{"compound": "Br-precovered Mo(321) (7.2 Br per nm²) with adsorbed SiH4", "system": "A = 1.11 nm²", "method": "RPBE//rev-vdW-DF2", "remark": "the same calculation in rev-vdW-DF2 missed its lab check on clean surfaces; an adsorbed state may be short-lived; it may split as it lands", "adsorption energy (negative values indicate binding) [eV]": 0.46}